Simulation summary

self-consistent phonons (a learned potential corrected by r²SCAN, on DFT's structure as the potential relaxed it when warm) run on niobium silicide (NbSi) [Cmcm], temperature: 20 finished: lowest static phonon frequency in the supercell at 20 K (SCPH, r2SCAN-corrected potential) = 60 cm^-1, lowest static phonon frequency among unit-cell-doubling modes at 20 K from SCPH using an r²SCAN-corrected interatomic potential = 76 cm^-1, static ω(Γ) of the lowest optical branch at T = 20 K (SCPH, ML potential corrected to r2SCAN) = 187 cm^-1, SCPH anharmonicity parameter σ at T = 20 K with quantum nuclear motion, using an interatomic potential corrected to the r2SCAN level = 0.11, SCPH atomic volume at 20 K using an r2SCAN-corrected potential = 15.41 Å3/atom, SCPH lattice vibrational free energy at 20 K (r2SCAN-corrected machine-learned force field) = 48.6 meV/atom